Simulation summary

r2SCAN+rVV10 gives the etch step (*Ge)3GeCl + HCl(g) → (*Ge)2GeCl2 + *GeH (HCl breaking the Ge-Ge back bond) on Ge(111) with every top Ge atom bearing a single Cl (1.25 nm² supercell) an interatomic Ge-Cl distance in the activated complex (bond made by the reaction) of 2.33 Å, an interatomic Ge-H distance in the activated complex (bond made by the reaction) of 1.78 Å, a r(Cl-H) at the TS, bond broken of 1.51 Å, a Ge-Ge distance at the transition state, a bond that the reaction breaks of 3.05 Å and a lower bound on the barrier's imaginary frequency along the reaction coordinate at the transition state of 560 cm-1.